First-principles data

The band of the O-H stretch of hydrogen-bonded OH bonded to Mo (one mode per cell) at the reacting site after the step O-MoOCl3* + H2O → O-MoOCl2(OH)* + HCl (earlier: MoOCl4 binds at O-H and loses Cl as HCl) on hydroxylated (101) face of α-cristobalite SiO2 with 4.9 OH nm⁻² present as single silanols (1.6 nm² supercell) was studied in rev-vdW-DF2 (remark: not checked against measurements; the product may have lower forms), where its per-cell infrared absorption intensity for light polarized normal to the surface equals 230 km/mol.